DFT-r2SCAN gives Re5Tb12C15 [P-62m, No. 189] an ε_2^inter(3 eV) of 12 and an ε_2^inter(5 eV) of 7.7. DFT-r2SCAN gives NiAuAl [I4mm] an ε_2^inter(0.5 eV) of 30, an ε_2^inter(0.75 eV) of 21, an ε_2^inter(1 eV) of 13, an ε_2^inter(1.25 eV) of 17, an ε_2^inter(1.5 eV) of 22 and an ε_2^inter(2 eV) of 11. DFT-r2SCAN predicts that AlIrLa [Pbcm, No. 57] has an ε_2^inter(0.5 eV) of 35, an ε_2^inter(0.75 eV) of 26, an ε_2^inter(1 eV) of 20, an ε_2^inter(1.25 eV) of 23, an ε_2^inter(1.5 eV) of 23 and an ε_2^inter(2 eV) of 25. DFT-r2SCAN predicts that Rh5La2Ge4 [Fmmm, No. 69] has an ε_2^inter(3 eV) of 10 and an ε_2^inter(5 eV) of 8.6. DFT-r2SCAN gives NiCuZn [I4mm] an ε_2^inter(0.5 eV) of 43, an ε_2^inter(0.75 eV) of 34, an ε_2^inter(1 eV) of 34, an ε_2^inter(1.25 eV) of 26, an ε_2^inter(1.5 eV) of 19 and an ε_2^inter(2 eV) of 15. DFT-r2SCAN predicts that Cu4Ni2Zr3 [P-62m, No. 189] has an ε_2^inter(3 eV) of 14 and an ε_2^inter(5 eV) of 7.0. DFT-r2SCAN predicts that ZnAg2Y3 [P4/mmm, No. 123] has an ε_2^inter(0.5 eV) of 78, an ε_2^inter(0.75 eV) of 53, an ε_2^inter(1 eV) of 29, an ε_2^inter(1.25 eV) of 16, an ε_2^inter(1.5 eV) of 12 and an ε_2^inter(2 eV) of 11. DFT-r2SCAN gives NiLaSi [P213, No. 198] an ε_2^inter(0.5 eV) of 57, an ε_2^inter(0.75 eV) of 22, an ε_2^inter(1 eV) of 22, an ε_2^inter(1.25 eV) of 27, an ε_2^inter(1.5 eV) of 32 and an ε_2^inter(2 eV) of 23. DFT-r2SCAN gives AlAgTa [P21/m, No. 11] an ε_2^inter(0.5 eV) of 36, an ε_2^inter(0.75 eV) of 27, an ε_2^inter(1 eV) of 21, an ε_2^inter(1.25 eV) of 20, an ε_2^inter(1.5 eV) of 20 and an ε_2^inter(2 eV) of 24. DFT-r2SCAN gives Ni3As2 [Ibam, No. 72] an ε_2^inter(3 eV) of 13 and an ε_2^inter(5 eV) of 8.8. DFT-r2SCAN gives SrNiCuGa [R3m] an ε_2^inter(0.5 eV) of 21, an ε_2^inter(0.75 eV) of 13, an ε_2^inter(1 eV) of 11, an ε_2^inter(1.25 eV) of 14, an ε_2^inter(1.5 eV) of 8.7 and an ε_2^inter(2 eV) of 8.8. r²SCAN+rVV10 predicts that NbHg2F6 [P-31m, No. 162] has an ε_2^inter(0.5 eV) of 0.00, an ε_2^inter(0.75 eV) of 0.00, an ε_2^inter(1 eV) of 0.00, an ε_2^inter(1.25 eV) of 0.00, an ε_2^inter(1.5 eV) of 0.00 and an ε_2^inter(2 eV) of 0.02. r²SCAN+rVV10 predicts that MnGeAsO [P4/nmm, No. 129] has an ε_2^inter(3 eV) of 9.5 and an ε_2^inter(5 eV) of 7.6. DFT-r2SCAN gives LaNi2GaN [Cmcm] an ε_2^inter(0.5 eV) of 43, an ε_2^inter(0.75 eV) of 36, an ε_2^inter(1 eV) of 31, an ε_2^inter(1.25 eV) of 26, an ε_2^inter(1.5 eV) of 24 and an ε_2^inter(2 eV) of 16. DFT-r2SCAN gives MoW6V2 [P-3m1, No. 164] an ε_2^inter(0.5 eV) of 33, an ε_2^inter(0.75 eV) of 35, an ε_2^inter(1 eV) of 39, an ε_2^inter(1.25 eV) of 36, an ε_2^inter(1.5 eV) of 32 and an ε_2^inter(2 eV) of 24. DFT-r2SCAN gives PbAgLa [P63mc, No. 186] an ε_2^inter(3 eV) of 10 and an ε_2^inter(5 eV) of 7.6.